Computed values

Calculations on BiPFe2O6 [R3m] ((10-11)-layered antiferromagnetic order) with PBE+U (remark: doubtful: it includes the strain energy of another functional's geometry) yield an energy difference E − E(FM start) of -779.8 meV per Fe atom. With r²SCAN, we obtain for antiperovskite Fe3GaN (treated as non-magnetic) (remark: doubtful: it includes the strain energy of another functional's geometry) an energy difference E − E(FM start) of 422.5 meV per Fe atom. With PBEsol, we obtain for ZrFe6Ge6 [P6/mmm] (spins alternating (0001) planes) (remark: doubtful: it includes the strain energy of another functional's geometry) an energy difference E − E(FM start) of -34.96 meV per Fe atom. With revPBE, we obtain for YTaFe4 [P-6m2] (treated as non-magnetic) (remark: doubtful: it includes the strain energy of another functional's geometry) an energy difference E − E(FM start) of 183.0 meV per Fe atom. With PW91, we obtain for Fe2Pt3 [R-3m] (spins alternating (11-20) planes) (remark: doubtful: it includes the strain energy of another functional's geometry) an energy difference E − E(FM start) of -103.7 meV per Fe atom. With r²SCAN, we obtain for sodium iron trifluoride [Cmcm] ((001)-layered antiferromagnetic order) (remark: doubtful: it includes the strain energy of another functional's geometry) an energy difference E − E(FM start) of -17.74 meV per Fe atom. Calculations on FeGeSi [Ima2] (no spin) with PBEsol yield an energy difference E − E(FM start) of 71.03 meV per Fe atom. Calculations on C15 LuFe2 [Fd-3m] (spins alternating (001) planes) with LDA (VWN) (remark: doubtful: it includes the strain energy of another functional's geometry) yield an energy difference E − E(FM start) of 87.65 meV per Fe atom. Calculations on D019 Fe3Sn ((0001)-layered antiferromagnetic order) with PBEsol (remark: doubtful: it includes the strain energy of another functional's geometry) yield an energy difference E − E(FM start) of 161.4 meV per Fe atom. With rVV10, we obtain for Li4Fe4As3Bi [P4mm] (spins alternating (100) planes) (remark: doubtful: it includes the strain energy of another functional's geometry) an energy difference E − E(FM start) of -85.55 meV per Fe atom. With PBE, we obtain for iron palladium [R-3m] ((11-20)-layered antiferromagnetic order) (remark: doubtful: it includes the strain energy of another functional's geometry) an energy difference E − E(FM start) of 231.9 meV per Fe atom. With PW91, we obtain for MgFe3Se4 [P-4m2] (treated as non-magnetic) (remark: doubtful: it includes the strain energy of another functional's geometry) an energy difference E − E(FM start) of 232.0 meV per Fe atom. Calculations on Fe2Ta4S5Se5 [Cm] (treated as non-magnetic) with PBE (remark: doubtful: it includes the strain energy of another functional's geometry) yield an energy difference E − E(FM start) of 31.96 meV per Fe atom. With BLYP, we obtain for BaFeO3 [Pm-3m] (no spin) an energy difference E − E(FM start) of 1205 meV per Fe atom. With rVV10, we obtain for TlFeO3 [R-3c] ((0001)-layered antiferromagnetic order) (remark: doubtful: it includes the strain energy of another functional's geometry) an energy difference E − E(FM start) of 92.74 meV per Fe atom. Calculations on InFe2GaO6 [P-3m1] (treated as non-magnetic) with PBE+U (remark: doubtful: it includes the strain energy of another functional's geometry) yield an energy difference E − E(FM start) of 2588 meV per Fe atom.